Calculated properties

According to r2SCAN, cubic LiAuSn (F4̄3m, #216) has an energy of formation of -0.41 eV per atom. According to r2SCAN, Ge3(BO3)4 (I-43d) has a volume of 15.1 Å³ per atom. According to HSE06, monoclinic RbSbO₂ (C2/c, #15) has a net moment of 0.00 μB per atom. At the r2SCAN+rVV10 level, Hg3O2(NO3)2 (R-3m) shows an energy of formation of -0.42 eV per atom. At the r2SCAN level, rock-salt magnesium selenide (Fm3̄m, #225) shows a hole mass in the heaviest direction of 0.826 mₑ and a holes' distance to the next band at their edge of 0.00 eV. At the r2SCAN+rVV10 level, tetragonal RbCuSe (I4₁/amd, #141) shows an energy of formation of -0.79 eV per atom. At the r2SCAN+rVV10 level, orthorhombic Al₅SbAs₄ (Imm2, #44) shows a volume of 23.9 Å³ per atom. According to HSE06, Zn3Mo4S8Cl6 (P312) has a calculated band gap of 2.28 eV. According to HSE06, tetragonal BiCuOSe (bismuth copper selenium oxide) (P4/nmm, #129) has an energy of formation of -0.69 eV per atom. At the HSE06 level, SmSI (Pmmn) (remark: 4f levels left out) shows a calculated band gap of 3.49 eV. According to r2SCAN, scheelite-type thallous perrhenate has a static permittivity of 10.1. At the Boltzmann equation in r2SCAN level, tetragonal PtGe₂O₆ (P4₂/mnm, #136) (temperature: 300, grain: 20) shows a mean lattice thermal conductivity at 300 K by the Boltzmann equation in r2SCAN of 35.76 W/(m K), a lattice thermal conductivity in its worst direction at 300 K by the Boltzmann equation in r2SCAN of 31.71 W/(m K), a ratio of the best direction's lattice thermal conductivity to the worst's at 300 K by the Boltzmann equation in r2SCAN of 1.38, a mean width of the phonons, as a share of their frequency, at 300 K by the Boltzmann equation in r2SCAN of 0.7 %, a share of the lattice thermal conductivity that is tunnelling between modes at 300 K by the Boltzmann equation in r2SCAN of 1 % and a lattice thermal conductivity in r2SCAN at 300 K in grains of 20 nm of 8.7 W/(m K). According to an independent-particle absorption spectrum (r2SCAN, shifted to HSE06's gap), trigonal RbNaSn₂P₂ (P3̄m1, #164) has a photon energy at which absorption reaches 1 per μm of 1.15 eV, an electronic permittivity by independent particles of 9.12 and a calculated height of the onset of absorption above the band gap of 0.17 eV. At the r2SCAN+rVV10 level, tetragonal Li₄CoH₄ (I4/m, #87) shows a largest atomic moment of 1.06 μB, a magnetisation of 0.16 T, a size of the spin polarisation at Fermi level of 100 % and a lead of parallel spins over the best other order of 45 meV per magnetic atom. According to r2SCAN+rVV10, rhombohedral MgGe₃Te₄ (R3m, #160) has a density of 5.85 g/cm³ and a cohesive energy of 3.28 eV/atom. At the r2SCAN level, tetragonal Y₂MgSi₂ (P4/mbm, #127) shows a volume of 21.8 Å³ per atom.